Computed values

Formula	Space group	Theory	Bulk modulus B0 [GPa]	measured
CuSiAsS	R3m, No. 160	r²SCAN	84	-
C12H26Cl2N2O4Pd	P-1, No. 2	r2SCAN+rVV10	16	-
PdAuSb4	P21/c	r²SCAN	87	-
Ba7In10	R-3m, No. 166	r²SCAN	29	-
LaNiGe2	Cmcm, No. 63	r²SCAN	101	-
Y2FeIrSi2	P-4m2	r²SCAN	107	-
YNi4As2	P42/mnm	r²SCAN	160	-
LiB	P6_3/mmc, No. 194	r²SCAN	72	bulk modulus = 48 GPa
WFe5Al2	I4/mmm, No. 139	r²SCAN	135	-
Y6Ge3SeS2	C2/m, No. 12	r²SCAN	73	-
DyS2	P4/nmm	r²SCAN	100	-
CrPuO3	Pnma, No. 62	r2SCAN+U	196	-
Zr3Au2In	P4/mmm, No. 123	r²SCAN	114	-
HfPdAu	I4mm, No. 107	r²SCAN	177	-
Ca2PdPt2	Immm, No. 71	r²SCAN	98	-
LaYPd4In2	P-6m2, No. 187	r²SCAN	98	-
VCo5Al4	P4/mmm, No. 123	r²SCAN	182	-
RuIrO4	Cmmm, No. 65	r²SCAN	285	-
Au3Ge2Bi2	C2/m, No. 12	r2SCAN+rVV10	64	-
Co6ZnGa5	Cmmm, No. 65	r²SCAN	165	-
In5Ga2Bi4	P-1	r2SCAN+rVV10	35	-
K2AuBi	Cmcm	r2SCAN+rVV10	19	-
Sr2MnFeO6	Fm-3m	r2SCAN+U	149	-
SrSc4	I4/mmm, No. 139	r²SCAN	37	-
SrCoIrAs2	I-4m2, No. 119	r²SCAN	77	-
YCu2O4	I4_1/a, No. 88	r²SCAN	175	-
La(SeO3)F	P2_1/c, No. 14	r²SCAN	63	-
La3Ga2Al	P4/mmm, No. 123	r²SCAN	55	-
SrCoGe3	I4mm	r²SCAN	87	-
FeCo4Ir	P4/mmm	r²SCAN	216	-
VZn6	Fm-3m, No. 225	r²SCAN	91	-
CaCrTi(PO4)3	R3c, No. 161	r2SCAN+U	140	-